Simulation summary

Compound, Symmetry, Functional, Calculated smallest direct gap [eV]
ordered Ge0.5Si0.5O2, P21/c, DFT-LDA, 3.366